Simulation summary

Q: What does r2SCAN give for H-type La2Si2O7 [P-1] (+0.8% uniaxial strain along [010])?
A: The static ε_r is 14.1.

Q: What does PBEsol give for monoclinic Sc2GeO5 [C2/c, no. 15] (ε = +2% along [010], all other strain components zero)?
A: The static ε_r is 12.5.

Q: What does PBEsol give for Mg2HgZnS4 [P3m1] (remark: doubtful)?
A: The static ε_r is 9.8.

Q: What does PBEsol give for orthorhombic Mg3STe2 [Imm2, no. 44]?
A: The static ε_r is 7.9.

Q: What does PBEsol give for rhombohedral Ag3VSSe3 [R3m, no. 160] (remark: doubtful)?
A: The static ε_r is 7.5.

Task: estimate the PBEsol result for rhombohedral BaP2HfO6 [R-3, no. 148].
Answer: static ε_r 14.7

Task: estimate the PBEsol result for monoclinic K3InH2F4 [C2/m, no. 12].
Answer: static ε_r 7.3

Task: estimate the PBEsol result for scheelite-type KTcO4 (biaxially strained by -0.8% in the (001) plane).
Answer: static ε_r 5.7